First-principles data

According to r2SCAN meta-GGA, CuCsF6 (space group R-3m) has an electron effective mass for density of states calculations of 9.5 m₀, a NC (300 K) of 7.3e+20 cm⁻³, an energy offset of the second conduction band from the first of 0.00 eV, an effective mass of holes of 6.5 m₀, a hole density-of-states effective mass of 6.1 m₀ and a 300 K effective density of valence-band states NV of 3.8e+20 cm⁻³. According to r2SCAN meta-GGA, BaHo2PdO5 (space group P4/mbm) has an electron effective mass for density of states calculations of 8.6 m₀, a NC (300 K) of 6.4e+20 cm⁻³, an energy offset of the second conduction band from the first of 0.00 eV, an effective mass of holes of 2.9 m₀, a hole density-of-states effective mass of 4.6 m₀ and a 300 K effective density of valence-band states NV of 2.5e+20 cm⁻³. According to r2SCAN meta-GGA, SnIn2S4 (space group Pnma) has an electron effective mass for density of states calculations of 0.50 m₀, a NC (300 K) of 8.9e+18 cm⁻³, an energy offset of the second conduction band from the first of 0.17 eV, an effective mass of holes of 1.0 m₀, a hole density-of-states effective mass of 0.94 m₀ and a 300 K effective density of valence-band states NV of 2.3e+19 cm⁻³. According to r²SCAN+rVV10, ErKRb2Cl6 (space group P2_1/c) has an electron effective mass for density of states calculations of 2.6 m₀, a NC (300 K) of 1.1e+20 cm⁻³, an energy offset of the second conduction band from the first of 0.00 eV, an effective mass of holes of 23 m₀, a hole density-of-states effective mass of 20 m₀ and a 300 K effective density of valence-band states NV of 2.2e+21 cm⁻³.